Computed values

compound & symmetry & method & result \\
\hline
MnNiAs & F-43m & DFT (PBE) & density 7.00 g cm⁻³; decomposition energy (negative if stable) 24 meV atom⁻¹; E_coh 4.09 eV atom⁻¹; D(EF) 0.28 per eV per atom \\
BaCaSiO4 & P3m1 & r2SCAN meta-GGA & net spin moment 0.00 μ_B/atom \\
F15Fe3In2 & P4/mmm, no. 123 & r²SCAN+U & V/N 15.8 A^3/atom \\
F3Fe & P6_322, no. 182 & r²SCAN+U & computed minimum direct band gap 4.02 eV \\